First-principles data

* Si(100)-(2×1), with one H on each dimer atom, C atom (in C7H7O; bonded to H and 2 C; one of 5 alike) of reacted benzaldehyde (turned into C7H7O (with H from the slab, on Si)), coverage 0.85 per nm²: PBEsol ΔSCF on r2SCAN+rVV10 geometries (remark: its lab check passed, but had no case like this; other products may be lower) core-level C 1s binding energy (from the vacuum level of the adsorbate-free surface, calibrated to one measured line) 289.14 eV
* Ru(0001)-(2×2) with 0.25 ML of O in hcp sites, C atom (in C5O5W; bonded to O and W, and to 3 Ru of the surface; one of 2 alike) of reacted W(CO)6 (split into C5O5W (on Ru) and CO (on Ru)), 0.99 nm⁻² coverage: PBEsol ΔSCF on r2SCAN+rVV10 geometries (remark: its lab check passed, but had no case like this; other products may be lower) core-level C 1s binding energy (from the Fermi level, calibrated to one measured line) 285.57 eV
* hydroxylated anatase TiO2 (001) facet with 4.7 singly coordinated OH groups per nm², C atom (bonded to 3 H and C) of intact adsorbed EtSH, 0.78 nm⁻² coverage: r2SCAN ΔSCF on r2SCAN+rVV10 geometries (remark: its lab check passed, but had no case like this; the real surface's full reconstruction is left out) core-level C 1s binding energy (from the vacuum level of the adsorbate-free surface, calibrated to one measured line) 290.34 eV
* 0.25 ML O(fcc)/Ir(111)-(2×2), C atom (in C5MoO5; bonded to O, and to 3 Ir of the surface) of reacted Mo(CO)6 (split into C5MoO5 (on Ir and O) and CO (on Ir)), 0.98 nm⁻² coverage: RPBE ΔSCF on r2SCAN+rVV10 geometries (remark: its lab check passed, but had no case like this; other products may be lower) core-level C 1s binding energy (from the Fermi level, calibrated to one measured line) 285.53 eV
* dried amorphous SiO2, with strained, exposed Si and 1.4 free OH per nm², C atom (in C6H16HfN2; bonded to 3 H and C; one of 2 alike) of reacted Hf(NEtMe)4 (split into C6H16HfN2 (on O and Si) and 2 × C3H8N (on Si)), coverage 0.69 per nm²: PBEsol ΔSCF on r2SCAN+rVV10 geometries (remark: its lab check passed, but had no case like this; one small patch, and a learned potential made the glass; the surface is metastable, as it has a lower form; other products may be lower) core-level C 1s binding energy (from the vacuum level of the adsorbate-free surface, calibrated to one measured line) 290.01 eV
* RuAl(110) (clean surface), C atom (in C2H5N; bonded to 2 H and N, and to Ru of the surface) of reacted Ta(NMe2)5 (split into C8H24N4Ta (on Al and Ru), C2H5N (on Al and Ru) and H (on Ru)), 1.00 nm⁻² coverage: RPBE ΔSCF on r2SCAN+rVV10 geometries (remark: its lab check passed, but had no case like this; other products may be lower) core-level C 1s binding energy (from the Fermi level, calibrated to one measured line) 284.82 eV
* bare a-InGaZnO4 surface, C atom (in C2H5Zn; bonded to 3 H and C) of reacted ZnEt2 (split into C2H5Zn (on O) and C2H5 (on In)), 0.86 nm⁻² coverage: HSE06 ΔSCF on r2SCAN+rVV10 geometries (remark: its lab check passed, but had no case like this; one small patch, and a learned potential made the glass; other products may be lower) core-level C 1s binding energy (from the vacuum level of the adsorbate-free surface, calibrated to one measured line) 289.62 eV
* gaseous carbon dioxide (CO2), C atom (bonded to 2 O), isolated-molecule calculation: HSE06 ΔSCF on r2SCAN+rVV10 geometries core-level C 1s binding energy (from the vacuum level, calibrated to one measured line) 297.91 eV, core-level C 1s binding-energy shift (relative to C bonded to 4 H in gaseous CH4) 7.07 eV
* amorphous HfO2 with a surface OH density of 6.7 nm⁻², C atom (bonded to 3 F and C) of intact adsorbed CF3COOH, 0.84 nm⁻² coverage: PBEsol ΔSCF on r2SCAN+rVV10 geometries (remark: its lab check passed, but had no case like this; one small patch, and a learned potential made the glass; at best metastable, as a reacted form is lower; a bond of the surface opens) core-level C 1s binding energy (from the vacuum level of the adsorbate-free surface, calibrated to one measured line) 296.43 eV
* NiAl(110) (clean surface), C atom (in C5CrO5; bonded to O and Cr; one of 4 alike) of reacted Cr(CO)6 (split into C5CrO5 (on Al and Ni) and CO (on Ni)), 1.08 nm⁻² coverage: r2SCAN ΔSCF on r2SCAN+rVV10 geometries (remark: its lab check passed, but had no case like this; other products may be lower) core-level C 1s binding energy (from the Fermi level, calibrated to one measured line) 285.71 eV
* clean (-111)-oriented monoclinic ZrO2 surface, C atom (in C3H9Si; bonded to 3 H and Si; one of 3 alike) of reacted SiMe3Cl (split into C3H9Si (on O) and Cl (on Zr)), 0.75 nm⁻² coverage: PBEsol ΔSCF on r2SCAN+rVV10 geometries (remark: its lab check passed, but had no case like this; other products may be lower) core-level C 1s binding energy (from the vacuum level of the adsorbate-free surface, calibrated to one measured line) 289.39 eV
* bare Si0.5Ge0.5(100) in the p(2×2) buckled-dimer reconstruction, C atom (in C4H12NSi; bonded to 3 H and N; one of 2 alike) of reacted SiMe2(NMe2)2 (split into C4H12NSi (on Ge and Si) and C2H6N (on Si)), 0.82 nm⁻² coverage: PBEsol ΔSCF on r2SCAN+rVV10 geometries (remark: its lab check passed, but had no case like this; one random arrangement of the alloy; other products may be lower) core-level C 1s binding energy (from the vacuum level of the adsorbate-free surface, calibrated to one measured line) 290.80 eV